- As dangling bond (backed by two Ga and one In) with added OH near the interface of Al2O3 on In0.5Ga0.5As(110), 0.6 Å into In0.5Ga0.5As from interface 1 (top (110) face of In0.5Ga0.5As, in contact with Al2O3): HISS (remark: one site in one model; the defect moves or rebonds away from this site; the site was built around H, so may be tight; a lower structure may be missing; the passivant doesn't stay bonded at the defect; its depth differs with its charge; not checked against measurements) E_bind (>0 = bound) relative to free OH•, charge -1 before and after 3.31 eV, ΔE_b (positive if bound) relative to a free OH radical for E_F = E_VBM(In0.5Ga0.5As) 3.20 eV, binding energy (positive if bound) relative to a free OH radical, Fermi level at mid-gap of In0.5Ga0.5As 3.50 eV, OH dissociation energy to the free OH radical, Fermi level at the conduction-band edge of In0.5Ga0.5As 3.92 eV